Simulation summary

| formula | symmetry | experimental value | theory | remark | result |
|---|---|---|---|---|---|
| Ca(OH)Br | C2/m | - | at 0 K, the Pockels tensor | - | largest clamped Pockels coefficient r 0.00 pm/V; largest clamped n³r over the permittivity along the field 0.00 pm/V; clamped n³r in the best direction 0.0 pm/V |
| BPO4 | P2/c, No. 13 | BPO4 (I-4): density 2.81 g/cm³ | r2SCAN | - | density 3.00 g/cm³; energy above competing phases 28 meV/atom; cohesive energy 5.94 eV/atom |
| Sr4Sb4I3 | I4/mmm, No. 139 | - | r2SCAN, for the best-conducting or the mean polarisation | - | energy of the lowest plasmon for the best-conducting or the mean polarisation 14.29 eV |
| strontium gallium iodide SrGa2I4 | I4/mmm, No. 139 | - | r2SCAN+rVV10 | - | volume 39.4 Å³ per atom |
| intermetallic MgZrOs2 | Fm-3m, No. 225 | - | r2SCAN+rVV10 | - | net magnetic moment 0.00 μB per atom |
| Ba3Ti3O6(BO3)2 | P-62m, No. 189 | - | r2SCAN | - | hole mass in the heaviest direction 12.24 mₑ; holes' distance to the next band at their edge 0.00 eV; electrons' least distance to the next band, among the states near their edge 0.40 eV; holes' least distance to the next band, among the states near their edge 0.00 eV; distance from the electrons' edge to the other spin's 0.00 eV; distance from the holes' edge to the other spin's 0.00 eV |
| zirconium tantalum telluride ZrTaTe6 | Pm, No. 6 | - | r2SCAN+rVV10 | - | net magnetic moment 0.00 μB per atom |
| GeAs2Te2 | C2/m, No. 12 | - | r2SCAN+rVV10 | - | volume 29.6 Å³ per atom |
| intermetallic LaAgAl3 | I4mm, No. 107 | - | r2SCAN | - | formation energy -0.47 eV per atom |
| lithium tantalum sulfide Li3TaS4 | Pmmm, No. 47 | - | PBE | - | density 3.87 g/cm³; energy above competing phases 120 meV/atom; cohesive energy 4.23 eV/atom; states at Fermi level 0.28 per eV per atom |
| SrZnO2 | Pnma | - | r2SCAN+rVV10 | - | net magnetic moment 0.00 μB per atom |
| Hf3Zr3RuIn2 | P-62m | - | r2SCAN | - | volume 21.7 Å³ per atom |
| intermetallic NaRa7Pt | I4mm, No. 107 | - | isotropic Eliashberg theory in PBEsol | - | superconducting temperature by isotropic Eliashberg theory 0.0 K |
| GeSiP2 | P3m1, No. 156 | - | r2SCAN+rVV10 with independent particles and HSE06's gap, where absorption reaches 1 per μm | by direct transitions alone, 1.67 eV above the indirect gap | photon energy at which absorption reaches 1 per μm 2.44 eV |
| barium cerium nitride BaCeN2 | P6_3/mmc, No. 194 | - | r2SCAN | - | net magnetic moment 0.00 μB per atom |
| Ba3AsN | P63/mmc | - | HSE06 | - | calculated least direct gap 1.53 eV; density 5.44 g/cm³ |
| BiC2O3 | C2/m | - | r2SCAN+rVV10 | - | formation energy -0.90 eV per atom |
| Zr2Pd | I4/mcm | - | PBEsol | - | logarithmic mean energy of the phonons that couple 12.1 meV; London penetration depth without defects 83 nm; coherence length without defects 32 nm; spread of the superconducting gap over the Fermi surface 41 %; product of λ and the phonons' mean square energy 185 meV² |
| potassium tungsten phosphide K2WP2 | Ibam, No. 72 | - | r2SCAN+rVV10 | - | density 3.88 g/cm³; cohesive energy 3.94 eV/atom |
| intermetallic PdGa | Pm-3m, No. 221 | - | r2SCAN | - | mean absorption of a small sphere in water from 700 to 1350 nm 3.8 μm² per μm³; mean absorption of a small sphere in water from 400 to 700 nm 25.9 μm² per μm³ |
| potassium lanthanum hafnium oxide KLaHf2O6 | R3, No. 146 | - | r2SCAN | - | formation energy -3.52 eV per atom |
| strontium magnesium zinc phosphide SrMgZn4P4 | P-3m1, No. 164 | - | r2SCAN, of the electrons alone, at long wavelengths | - | refractive index 3.177; birefringence 0.041 |
| intermetallic ThPdIn | P-62m, No. 189 | - | r2SCAN+rVV10 | - | net magnetic moment 0.00 μB per atom |
| intermetallic Ca5Pb3 | P6_3/mcm, No. 193 | - | r2SCAN+rVV10 | - | formation energy -0.68 eV per atom |